Simulation summary

| Compound | Symmetry | Case | Method | Remark | Isotropic ¹⁸³W hyperfine coupling a [MHz] |
|---|---|---|---|---|---|
| monoclinic HfO2 | P21/c | interstitial W, charge +3, spin 1/2, about C1 symmetry, nucleus: W with 7 O at 2.03 to 2.28 Å and 1 Hf at 2.52 Å, part of the defect and with the most spin | PBEsol on HSE06 geometries | transition-metal guests' couplings missed their lab check; much of the isotropic part may be the PAW potential's error; the PAW potential made test molecules' isotropic parts too large; the orbital term is left out, and may be large; the isotropic part lacks core polarization | 5.37 |